tetragonal AsCaMn (No. 129), external pressure of 4.5 GPa by HSE (remark: doubtful) → bulk modulus 78 GPa
hexagonal Ge$_4$HfPt$_6$ (No. 187) by GGA-PBEsol → bulk modulus 177 GPa